CaO2(001) [I4/mmm] on a Ca2SiO4(100) [Pnma] substrate / r2SCAN+rVV10 / W_sep: 0.77 J/m² / shortest distance across the interface: 2.23 Å / interface dipole barrier: 1.52 eV
Sc2Si2O7(110) [C2/m] on an AgYTe2(100) [P-421m] substrate / r2SCAN+rVV10 / W_sep: 0.31 J/m² / shortest distance across the interface: 2.28 Å / interface dipole barrier: -1.07 eV
BaF2(110) [Fm-3m] on a ZnFe2O4(110) [Fd-3m] substrate / r2SCAN+rVV10 / W_sep: 0.89 J/m² / shortest distance across the interface: 2.01 Å / interface dipole barrier: -1.56 eV
TaN(100) [Fm-3m] on a PrH2(110) [Fm-3m] substrate / r2SCAN+rVV10 / W_sep: 1.63 J/m² / shortest distance across the interface: 1.93 Å / ΔΦ (TaN relative to PrH2): 1.23 eV
ScB2(11-20) [P6/mmm] on a SrMoO4(001) [I41/a] substrate / r2SCAN+rVV10 (remark: this method failed a lab check: work of separation) / W_sep: 1.68 J/m²
HfN(100) [Fm-3m] on a FeSi(100) [P213] substrate / r2SCAN+rVV10 (remark: this method failed a lab check: work of separation) / W_sep: 4.36 J/m²
Fm-3m PtIn2(111) on Fm-3m Pb(111) / r2SCAN+rVV10 / W_sep: 1.24 J/m² / shortest distance across the interface: 3.00 Å / ΔΦ (PtIn2 relative to Pb): 0.51 eV
Fe(110) [Im-3m] on a GeTe(11-20) [R3m] substrate / r2SCAN+rVV10 (remark: this method failed a lab check: work of separation) / W_sep: 2.27 J/m²
Na2O(110) [Fm-3m] on a Bi2Al4O9(010) [Pbam] substrate / r2SCAN+rVV10 / W_sep: 0.77 J/m² / shortest distance across the interface: 2.18 Å / interface dipole barrier: -1.01 eV
YRh2(111) [Fd-3m] on a PtCoO2(0001) [R-3m] substrate / r2SCAN+rVV10 / W_sep: 5.41 J/m² / shortest distance across the interface: 2.48 Å / ΔΦ (YRh2 relative to PtCoO2): -1.77 eV
Al(110) [Fm-3m] on a Ca3SnO(110) [Pm-3m] substrate / r2SCAN+rVV10 (remark: this method failed a lab check: work of separation) / W_sep: 1.38 J/m²
Nb(100) [Im-3m] on a Zr3GeO8(001) [I-42m] substrate / r2SCAN+rVV10 (remark: this method failed a lab check: work of separation) / W_sep: 3.22 J/m²
YPtSb(110) [F-43m] on a ZnS(110) [F-43m] substrate / r2SCAN+rVV10 / W_sep: 0.84 J/m² / shortest distance across the interface: 2.56 Å / interface dipole barrier: -0.90 eV
NaF(100) [Fm-3m] on a Cu2CdGeS4(110) [Pmn21] substrate / r2SCAN+rVV10 / W_sep: 0.27 J/m² / shortest distance across the interface: 2.31 Å / interface dipole barrier: -1.15 eV
film of Cr(110) on N-terminated ε-TaN-structured TaN(11−21) / r2SCAN+rVV10 / W_sep: 3.66 J/m² / adhesion energy W_ad (capped at twice the metal's surface energy): 3.66 J/m² / contact angle: 80 deg / equilibrium interfacial distance d_0: 0.92 Å
RbHoS2(0001) [R-3m] on a CrGeTe3(0001) [R-3] substrate / r2SCAN+rVV10 / W_sep: 0.32 J/m² / shortest distance across the interface: 3.75 Å / interface dipole barrier: -3.02 eV